First-principles data

| Crystal | Space group | System | Theory | Remark | Result |
|---|---|---|---|---|---|
| tetragonal CoNi2Ga3 intermetallic | No. 123 | - | LDA | - | volume per atom 11 Å³ per atom |
| trigonal barium tin telluride Ba2SnTe3 | No. 164 | - | PBEsol | - | bulk modulus K 36 GPa |
| cubic MoFeCoPb intermetallic | No. 216 | same cell size and shape as CrFeCoPb | PBEsol | - | magnetic moment 0.7 μB per atom |
| Mn4PtNi | Cmmm | - | r2SCAN | doubtful: it relaxed to a cell whose proportions differ from the given one's by over 8%; without LO-TO splitting | highest Γ-point phonon frequency 238 cm-1 |
| tetragonal Fe4PdPt3 intermetallic | No. 139 | - | r2SCAN | - | magnetic moment 1.8 μB per atom |
| cubic VFe4Pd intermetallic | No. 216 | - | r2SCAN+rVV10 | doubtful | magnetic moment 1.4 μB per atom |
| rhombohedral ordered Mg0.5Cd0.25Zn0.25O | No. 166 | - | HSE06+BSE | - | BSE refractive index at 589 nm 2.041 |
| CaZnO2 | Cmcm | - | HSE06 | - | computed min. direct gap 3.885 eV |
| Al2TeSeAt2 | P-1 | - | LDA | - | G_VRH 6.57 GPa; VRH-averaged elastic modulus E 17.06 GPa; maximum zone-centre phonon frequency ω_max of the modelled cell 393.5 cm-1; mixing energy relative to AlSeAt and AlTeAt in the C2/m structure 3.701 meV/atom; Voigt-Reuss-Hill Poisson ratio ν_VRH 0.299 |
| trigonal La3Ag2Al intermetallic | No. 164 | - | LDA | - | computed energy band gap 0.0 eV |
| trigonal CaScCu2Al2 intermetallic | No. 164 | - | HSE12 | - | computed energy band gap 0.0 eV |
| rhombohedral Ce2TeH4 | No. 166 | - | optB86b-vdW+SOC | - | magnetic moment 0.3 μB per atom |
| trigonal magnesium gallium sulfide Mg2Ga2S5 | No. 164 | - | optB88-vdW | - | volume per atom 20 Å³ per atom |
| tetragonal In2PBi | No. 122 | - | PBEsol | - | volume per atom 31 Å³ per atom |
| tetragonal zirconium tantalum vanadium germanide ZrTaV2Ge2 | No. 99 | - | WC | doubtful: it includes the strain energy of another functional's geometry | formation energy -0.6 eV/atom |
| BaPdO3 | P63mc | - | PBEsol+DMFT | - | long-time d-shell moment in the paramagnet (maximum over sites) 0.018 Bohr magnetons; instantaneous d-shell moment (maximum over sites) 1.109 Bohr magnetons |
| Cs2TiF4Cl2 | C2/m | at 2 GPa | PET-OMat-S (machine-learned potential) | - | lowest Γ-point phonon frequency excluding acoustic modes (imaginary reported as negative) 36.17 cm-1 |
| SrAlO3 | Pm-3m | +3% shear strain between [110] and [001] | PBEsol | - | lowest Γ-point phonon frequency excluding acoustic modes (imaginary reported as negative) 182.5 cm-1 |
| Cd4HgSSe4 | R3m | -0.8% biaxial strain in the (0001) plane | r2SCAN | - | volume per atom 28 Å³ per atom |
| monoclinic ordered Mg0.2Zn0.8Se0.6Te0.4 | No. 8 | biaxially strained by +2% in the (001) plane, cell otherwise fixed | HSE06 | - | computed min. direct gap 2.079 eV |
| orthorhombic ordered Hf0.5Zr0.5CrMo | No. 44 | - | r2SCAN | - | density of states within about 0.4 eV of the Fermi energy 0.655 states/eV per atom; maximum zone-centre phonon frequency ω_max of the modelled cell 338.5 cm-1; mixing energy relative to HfZrCr4 and HfZrMo4 in the F-43m structure 21.41 meV/atom |
| triclinic ordered Cd0.5Zn0.5SiSb0.5P1.5 | No. 1 | under 8 GPa | PBEsol | - | volume per atom 20 Å³ per atom |
| tetragonal cesium magnesium bromide Cs2MgBr4 | No. 139 | - | r2SCAN | - | volume per atom 37 Å³ per atom |
| ZnSnAsSb | I212121 | - | PET-OMAD-S (machine-learned potential) | - | G_VRH 23.25 GPa; VRH-averaged elastic modulus E 60.50 GPa; Voigt-Reuss-Hill Poisson ratio ν_VRH 0.301; longitudinal wave velocity of the polycrystalline aggregate 3.798 km/s; polycrystalline transverse sound velocity 2.026 km/s; Debye temperature from elastic constants 222.1 K |